Calculated properties

Compound & Symmetry & Case & Theory & Remark & Result & measured \\
\hline
defect chalcopyrite HgAl2Se4 & I-4 & interstitial Se & r²SCAN with HSE06 band edges & - & transition level above valence band (+2/+1) 1.03 eV; transition level below conduction band (+2/+1) 1.38 eV; transition level above valence band (+1/0) 1.13 eV; transition level below conduction band (+1/0) 1.28 eV & - \\
distorted antiperovskite Ca$_3$AsN & - & Eu$_{\mathrm{Ca}}$ center, 4c site (0.01, 0.25, 0.04) & r²SCAN with HSE06 band edges & - & emission width at 300 K (electron capture at charge +1) 0.39 eV & - \\
delafossite CuScO2 & R-3m & neutral Sc vacancy, Sc-rich & r2SCAN & - & unrelaxed formation energy 12.57 eV; change of net moment 3 μB & - \\
cubic CdCu$_{4}$Ho(100) surface & F$\bar{4}$3m & outermost layer a half layer of Ho, subsurface 2 Cu & r2SCAN & - & outer atoms move out from slab middle (Ho) -0.23 Å & - \\
Ca$_2$BN$_2$F & #62 & (210)-oriented surface, N termination above F & r2SCAN & - & filled surface states above valence top 0.15 eV; empty surface states below conduction bottom 0.35 eV; tensile surface stress averaged over directions 0.4 N/m & - \\
CdSiAs$_2$ & #115 & (112)-oriented surface, As termination above CdSi & r2SCAN & - & surface energy 0.47 J/m² & - \\
MgZn3O4 & Pmn21 & neutral O vacancy, site 4b at 0.25 0.33 0.12, O-rich & r2SCAN & - & formation energy 4.57 eV & - \\
Bi$_2$O$_3$ & #14 & V$_{\mathrm{O}}$ center, at (0.22, 0.56, 0.57) on a 4e lattice site & HSE06 & - & transition level above valence band (+2/0) 2.12 eV; transition level below conduction band (+2/0) 1.22 eV; transition level above valence band (0/-2) 2.58 eV; transition level below conduction band (0/-2) 0.75 eV & - \\
2H-MoS2 & P63/mmc & vacancy of S next to interstitial H & HSE06 & - & net spin moment (charge +1) 0 μB; net spin moment (charge 0) 1 μB; net spin moment (charge -1) 2 μB & - \\
Ag$_3$NbSe$_2$S$_2$ & #35 & (110)-oriented surface, a half-occupied layer of Ag termination above Se & r²SCAN+rVV10 & - & surface energy 0.43 J/m² & - \\
baddeleyite-type HfO$_2$ & - & Sn$_{\mathrm{Hf}}$–N$_{\mathrm{O}}$ complex & PBE0 & some electrons of N_O–Sn_Hf(-3) may be the host's own & transition level above valence band (-1/-3) 5.44 eV & - \\
Rh2O3(III)-type In$_2$O$_3$ & - & (010)-oriented surface, O termination above O and O, from the bulk band edges & r2SCAN & - & electron affinity 5.61 eV & In2O3 (Ia-3): electron affinity = 4.45 eV \\
PtZn$_2$Ga & #194 & (0001)-oriented surface, Zn termination above PtGa & r2SCAN & - & outer atoms move out from slab middle (Zn) -0.27 Å & - \\
BaAu$_2$Se$_2$ & #141 & (001)-oriented surface, Se termination above a half-occupied layer of Ba and 2 Au & r²SCAN+rVV10 & - & surface energy 0.64 J/m² & - \\
YPSe3S & P-1 & (010) surface, ending in Se over Se and PSe & r²SCAN+rVV10 & - & tensile surface stress averaged over directions -0.2 N/m & - \\
Ag$_2$GeTeS$_2$ & #44 & F$_{\mathrm{S}}$ center & r²SCAN+rVV10 with HSE06 band edges & - & transition level above valence band (+1/-1) 0.81 eV; transition level below conduction band (+1/-1) 0.17 eV & - \\